We ran r2SCAN ΔSCF on r2SCAN+rVV10 geometries on an F atom (bonded to Ru of the surface; one of 2 alike) of reacted SF6 (split into F3S (with no bond to the surface) and 3 × F (on Ru)) on Ru(0001)-p(2×2)-O (θ = 1/4, hcp sites) (θ = 0.99 nm⁻²) (remark: not checked against measurements; other products may be lower) and found that its core-level F 1s binding-energy shift (relative to F bonded to S in gaseous SF6, after adding the adsorbate-free surface's work function) is -6.67 eV, its initial-state part of the F 1s shift (relative to F bonded to S in gaseous SF6, after adding the adsorbate-free surface's work function) is -2.58 eV and its final-state (screening) part of the F 1s shift (relative to F bonded to S in gaseous SF6, after adding the adsorbate-free surface's work function) is -4.09 eV.

We ran RPBE on S substituting for Al at the coincidence interface of Al3Sc(111) with Si-terminated 3C-SiC(111) (1 solute per 1.16 nm², 4:13 surface unit cell match, twist angle 13.9°, SiC strain 4.1% and 4.1%) (remark: not checked against measurements; an idealized interface, with no sites tried inside the SiC) and found that its segregation energy from a substitutional site in bulk Al3Sc (negative if bound) (most stable site) is -1.55 eV.

We ran CCSD(T)//ωB97X-D3(BJ) on the gas-phase dissociative electron attachment e⁻ + TeCl(NMe2) → Te(NMe2)⁻ + Cl (remark: not checked against measurements) and found that its thermochemical threshold energy at 0 K is 1.07 eV.

We ran hybrid DFT (HSE06) on As in an interstitial position in trigonal tellurium (remark: a lower state may be missing; a charge may not be stable; a further charge may be stable; this method missed its lab check) and found that its highest stable charge is 3 e.

We ran r2SCAN+rVV10 on a (0001) slab in vacuum with 6 cation layers cleaved from bulk wurtzite AlN (space group P6_3mc) (2×2 supercell, 3 Cl⁻ adsorbed on the positive surface and as many H⁺ on the negative surface per 33 Å² cell) (remark: the same calculation in HSE06 missed its lab check; sensitive to the arrangement of H; the k-mesh can miss a band edge) and found that its ionisation energy (from the bulk band edge, polarization's positive face) is 8.70 eV and its ionisation energy (from the bulk band edge, polarization's negative face) is 4.27 eV.

When N on O's site next to N on O's site in monoclinic HfO2 in P21/c (charge +1, spin 1/2, on the O site with 3 Hf at a mean 2.08 Å and the O site with 3 Hf at a mean 2.08 Å, about C1 symmetry, nucleus: N with 1 N at 1.36 Å and 3 Hf at 2.19 to 2.20 Å, part of the defect, 1.36 Å from the atom with the most spin) is calculated with DD-PBE0 on HSE06 geometries, the isotropic ¹⁴N hyperfine coupling a is 3.24 MHz, the axial ¹⁴N hyperfine coupling b (A∥ = a + 2b) is 12.8 MHz and the net spin on the atom (in its Voronoi cell) is 0.242 electrons.

We ran transition-state theory on rev-vdW-DF2//r2SCAN+rVV10 on the reaction O-H* + Hf(NMe2)4 → O-Hf(NMe2)3* + HNMe2 (Hf(NMe2)4 = tetrakis(dimethylamido)hafnium) at a full inhibitor layer of (dimethylamino)trimethylsilane (bound by SiMe3(NMe2) + H* → SiC3H9* + C2H7N; 3.4 per nm²), less one molecule per cell, on OH-terminated amorphous InGaZnO4 (6.9 OH nm⁻²) (cell footprint 1.16 nm², gas pressure set to 10 Pa) (remark: not checked against measurements; one patch of a glass that a learned potential made; the slab has a lower form; with estimated vibrations) and found that its Arrhenius activation energy of the reaction from the adsorbed state (250 °C) is 1.22 eV, its log10 of the rate constant of the reaction from the adsorbed state in s⁻¹ (250 °C) is -3.2, its log10 of the reverse rate constant in s⁻¹ (250 °C) is 7.3 and its log10 of the reaction probability per collision (250 °C) is -16.7.

We ran r2SCAN with spin–orbit coupling on Y5Pt3 in P63/mcm (r²SCAN geometry) and found that its mean Fermi velocity is 2.05 ×10⁵ m/s.

We ran optB88-vdW//rev-vdW-DF2 on RhI* + * → Rh* + I* on Rh(111), with * a surface site (remark: the same calculation in rev-vdW-DF2 missed its lab check) and found that its activation barrier from the adsorbed reactant is 0.16 eV.

When the cleavage of the Si–Ge bond by aqueous HF2⁻ in the Si(GeH3)F2-GeH3 cluster model of SiGe (with 3 extra explicit water molecules and 1 M etchant, via an associative route) is calculated with B3LYP-D4/C-PCM (remark: this method missed its lab check; B3LYP-D4 and ωB97M-V disagree, so the saddle may be misplaced; ωB97M-V's barriers for Ge and SiGe are far above those from measured etch rates), the Gibbs energy rise at 25 °C (between the two points that set ωB97M-V's barrier) is 69.4 kJ/mol.

When gaseous MoO2I (name: iododioxomolybdenum) is calculated with binary-encounter-Bethe (BEB) theory on Hartree-Fock orbitals with an ωB97M-V threshold (remark: not checked against measurements; Hartree-Fock's electronic state may differ from DFT's), the total electron-impact ionization cross section at 10 eV is 0.0596 Å², the total electron-impact ionization cross section at 12 eV is 0.562 Å², the total electron-impact ionization cross section at 15 eV is 2.01 Å², the total electron-impact ionization cross section at 20 eV is 4.48 Å², the total electron-impact ionization cross section at 30 eV is 7.82 Å² and the total electron-impact ionization cross section at 50 eV is 10.4 Å².

We ran rev-vdW-DF2 on lone yttrium adatom on suspended monolayer 1H-TaS2 with a tantalum monovacancy (where the atom settles on the sheet) (remark: the same calculation in r2SCAN+rVV10 missed its lab check) and found that its distance from the sheet's mid-plane is 2.72 Å.

We ran r2SCAN+rVV10 on wurtzite GaN containing 8.33 at.% yttrium relative to total cations (biaxially strained (-3%) (0001) film, single Ga44Y4N48 SQS, coherent polarization reversal through the layered hexagonal phase) and found that its spontaneous polarization (half the charge switched along c) is 141.0 μC/cm², its mean travel of the anions relative to the cations is 1.383 Å and its effective charge of an anion over its travel is -2.88 e.

We ran HISS on a Pt–Sn defect pair (Pt(Si)–Sn(Si)) in Si (silicon) (net spin moment: 0 μB for charge 0, 1 μB for charge -1) (remark: the spin is unsure; such values missed their lab check) and found that its vertical emission energy if radiative (electron capture at charge 0) is 0.15 eV, its vertical photoionization energy (electron release from charge -1) is 0.41 eV, its vertical emission energy if radiative (hole capture at charge -1) is 1.01 eV and its vertical photoionization energy (hole release from charge 0) is 1.27 eV.

We ran ωB97M-V//ωB97X-D3(BJ) on the gas-phase dissociation Mo(cod)⁺ → Mo⁺ + cod (cod: 1,5-cyclooctadiene) (remark: not checked against measurements; far from the other functionals; a ground state's spin is unsure) and found that its dissociation energy at 0 K is 2.42 eV.

When the Σ3 (55-1)/(117)[1-10] asymmetric tilt grain boundary in bcc Mo is calculated with DFT (r2SCAN) (remark: not checked against measurements), the work of separation is 5.00 J/m².

We ran scalar-relativistic PBE0 on an isolated neutral Fe–Cs atom pair (different orbitals for different spins, lowest state found) (remark: unlike r2SCAN's) and found that its net number of unpaired spins (1.8 Å apart) is 3.

When the reaction W((CH3)3CN)2(CH3NCH2)(N(CH3)2)* → W((CH3)3CN)2(N(CH3)2)* + CH3NCH2* on W(110) is calculated with rev-vdW-DF2 (remark: this method missed its lab check; the barrier may be too low, as DFT didn't follow the whole path; an earlier saddle may be higher), the activation barrier from the adsorbed reactant is 0.36 eV.

We ran DFT (r2SCAN) on titanium at the Σ13 (510)[001] symmetric tilt boundary of face-centered cubic Cu (Cu-site substitution at the site of greatest compression, GB area per solute 0.98 nm²) (remark: this method missed its lab check) and found that its segregation energy from a substitutional site in bulk Cu (negative if bound) is 0.63 eV.

When B on O's site in cubic Sc2O3 in Ia-3 is calculated with DFT (r2SCAN), the unpaired electrons (charge -3) is 0.0.

We ran r2SCAN+rVV10 on SiMe2(NMe2)2 adsorbed on bare α-Al2O3(0001) (coverage 0.73 per nm², reacted: split into SiC4H12N (on Al and O) and C2H6N (on Al), 1 Si-N bond opened) (remark: not checked against measurements; other products may be lower) and found that its reactive adsorption energy from the gas (negative if exothermic) is -2.62 eV.

We ran hybrid DFT (HSE06) on a substitutional Pd impurity at the Zr site in baddeleyite (zirconia) (most favourable atomic arrangement for each defect charge) (remark: not checked against measurements) and found that its transition level above valence band (-1/-2) is 2.37 eV, its pressure coefficient of the transition level's height above the valence band (-1/-2) is 13 meV/GPa and its pressure coefficient of the transition level's depth below the conduction band (-1/-2) is -16 meV/GPa.

We ran r2SCAN with spin–orbit coupling + Boltzmann transport with a constant mean free path on PtTl2 in I4/mcm (r²SCAN geometry) (remark: not checked against measurements) and found that its transverse orbital magnetoresistance Δρ/ρ (averaged over three axes, with field times mean free path at 100 T nm) is 2.0 %, its transverse orbital magnetoresistance Δρ/ρ (averaged over three axes, with field times mean free path at 1000 T nm) is 65 %, its longitudinal orbital magnetoresistance Δρ/ρ (averaged over three axes, with field times mean free path at 100 T nm) is 0.92 % and its longitudinal orbital magnetoresistance Δρ/ρ (averaged over three axes, with field times mean free path at 1000 T nm) is 18 %.

We ran optB88-vdW//r2SCAN+rVV10 on tricarbonyl(trimethylenemethane)ruthenium adsorbed on a full inhibitor layer of (dimethylamino)trimethylsilane (bound by SiMe3(NMe2) + H* → SiC3H9* + C2H7N; 0.7 per nm²) on methylated amorphous SiO2 (a model of SiOCH), with 2.8 Si-CH3 and 1.4 OH per nm² (1.45 nm² cell) (remark: not checked against measurements; one patch of a glass that a learned potential made; the slab may have a lower form) and found that its molecular adsorption energy (negative if bound) is -0.74 eV.